We ran PBE on Ge1 O5 Y2 (C2/c, #15) (biaxial ε∥ = -1.6%, (001) plane) and found that its direction-averaged hole mass mh (harmonic mean) is 1.764 mₑ, its strain energy per atom is 4.546 meV per atom and its average of the two in-plane principal stresses (tension taken as positive) is -2.988 GPa.

When K1 La1 O6 Zr2 (Fm-3m, #225) is calculated with mBJ (remark: doubtful), the direction-averaged hole mass mh (harmonic mean) is 1.639 mₑ.

When Hf3 O8 Sn1 (Amm2, #38) is calculated with SCAN (remark: doubtful), the direction-averaged hole mass mh (harmonic mean) is 1.530 mₑ.

When a sheet of In2SeS (+1% biaxial strain in its plane) is calculated with optB88-vdW, the direction-averaged hole mass mh (harmonic mean) is 3.490 mₑ.

We ran LDA on Pb2TiSnO6 (Fm-3m) and found that its direction-averaged hole mass mh (harmonic mean) is 0.509 mₑ.

When S1 Se1 W1 (P-6m2, #187) (biaxial ε∥ = +2%, (0001) plane) is calculated with LDA, the direction-averaged hole mass mh (harmonic mean) is 0.637 mₑ.

We ran vdW-DF on 24R-SiC (R3m) (+3% biaxial strain in the (0001) plane, other dimensions held) and found that its direction-averaged hole mass mh (harmonic mean) is 0.533 mₑ. When unstrained SiC (phase not stated) is measured, the hole mass is 1 m_e (mean value).

We ran rSCAN on Mo1 O9 W2 (Cmmm, #65) (biaxial ε∥ = +2%, (001) plane) (remark: doubtful) and found that its direction-averaged hole mass mh (harmonic mean) is 1.926 mₑ.

We ran LDA on Mg2Ge2N3Cl3 (R3) (+3.6% biaxial strain in the (10-10) plane, other dimensions held) (remark: doubtful) and found that its direction-averaged hole mass mh (harmonic mean) is 0.920 mₑ.

We ran GLLB-SC on Ga3AlP3As (Cm) (+3% biaxial strain in the (010) plane, other dimensions held) and found that its direction-averaged hole mass mh (harmonic mean) is 0.214 mₑ.

When LiBiHf2O6 (C2/m) (-0.8% biaxial strain in the (001) plane) is calculated with PBE, the direction-averaged hole mass mh (harmonic mean) is 2.117 mₑ, the strain energy per atom is 1.029 meV per atom and the average of the two in-plane principal stresses (tension taken as positive) is -1.114 GPa.

We ran PBEsol on Mg1 Nb1 O6 Ta1 (P-421m, #113) (biaxial ε∥ = +3%, (100) plane) and found that its direction-averaged hole mass mh (harmonic mean) is 2.204 mₑ, its strain energy per atom is 17.66 meV per atom and its average of the two in-plane principal stresses (tension taken as positive) is 8.278 GPa.

When Ag3 Cu1 I4 (P-43m, #215) is calculated with PBE, the direction-averaged hole mass mh (harmonic mean) is 0.476 mₑ.

We ran PBE on ordered MgTe0.25Se0.75 (R3m, #160) (biaxial ε∥ = -1%, (0001) plane) and found that its direction-averaged hole mass mh (harmonic mean) is 0.492 mₑ, its strain energy per atom is 1.389 meV per atom and its average of the two in-plane principal stresses (tension taken as positive) is -0.783 GPa.

We ran LDA on Ge1 N4 Si2 (Cc, #9) (-2.25% biaxial strain parallel to (001), zero out-of-plane strain) (remark: doubtful) and found that its direction-averaged hole mass mh (harmonic mean) is 1.282 mₑ.

We ran optB88-vdW on Cl4 K2 Ni1 (P4/mmm, #123) (remark: doubtful) and found that its direction-averaged hole mass mh (harmonic mean) is 4.988 mₑ.

We ran LDA on ScGaAl2N4 (P-42m) (+1.5% shear strain between [001] and [100]) (remark: doubtful) and found that its direction-averaged hole mass mh (harmonic mean) is 2.408 mₑ.

We ran PBEsol on tetragonal LiH2N ([001]–[110] shear strain: +0.75%) (remark: doubtful) and found that its direction-averaged hole mass mh (harmonic mean) is 4.054 mₑ.

We ran GFN1-xTB (tight binding) on HfZr3S8 (I-42m) (at 1.5 GPa) and found that its direction-averaged hole mass mh (harmonic mean) is 0.945 mₑ.

When SnSi3O8 (P2/m) is calculated with vdW-DF, the direction-averaged hole mass mh (harmonic mean) is 1.403 mₑ.

We ran TPSS on As1 Cu1 F4 (R-3m, #166) (same cell size and shape as CuSbF4) (remark: doubtful) and found that its direction-averaged hole mass mh (harmonic mean) is 6.804 mₑ.

When B2 Te5 (I4/m, #87) is calculated with RPBE (remark: doubtful), the direction-averaged hole mass mh (harmonic mean) is 0.431 mₑ.

We ran PBE on β-TaNO (P21/c) and found that its direction-averaged hole mass mh (harmonic mean) is 1.205 mₑ.

When ZnP4 (P41212) is calculated with PBEsol, the direction-averaged hole mass mh (harmonic mean) is 0.528 mₑ.

We ran GLLB-SC on HfGe2SiO8 (Cmmm) (+3.6% uniaxial strain along [010]) and found that its direction-averaged hole mass mh (harmonic mean) is 2.570 mₑ.

We ran PBE on matlockite (PbFCl) (at a pressure of 6 GPa) and found that its direction-averaged hole mass mh (harmonic mean) is 0.801 mₑ.

We ran PBEsol on Li2 Nb1 O7 Sr1 Ta1 (Cmmm, #65) (remark: doubtful) and found that its direction-averaged hole mass mh (harmonic mean) is 1.552 mₑ.

We ran PBE+D4 on ordered Cd0.2Hg0.2Zn0.6Te (Cm, #8) (+1% axial strain in the [001] direction) and found that its direction-averaged hole mass mh (harmonic mean) is 0.116 mₑ, its strain energy per atom is 0.231 meV per atom and its uniaxial tensile stress (negative in compression) is 0.314 GPa.

When Mg2 O6 Sn1 Zr1 (I4/m, #87) is calculated with PBEsol (remark: doubtful), the direction-averaged hole mass mh (harmonic mean) is 1.299 mₑ.

When Bi2 Ge1 Sb2 Te7 (P3m1, #156) (biaxial ε∥ = -1.6%, (0001) plane) is calculated with rev-vdW-DF2, the direction-averaged hole mass mh (harmonic mean) is 0.065 mₑ, the strain energy per atom is 3.552 meV per atom and the average of the two in-plane principal stresses (tension taken as positive) is -1.115 GPa.

We ran SCAN on SnSi6Ge7 (R3) (+1.6% biaxial strain in the (0001) plane, other dimensions held) and found that its direction-averaged hole mass mh (harmonic mean) is 0.133 mₑ.

We ran vdW-DF on O6 Sc1 Sr2 Ta1 (Amm2, #38) ([001]–[100] shear strain: +1.8%) (remark: doubtful) and found that its direction-averaged hole mass mh (harmonic mean) is 1.496 mₑ.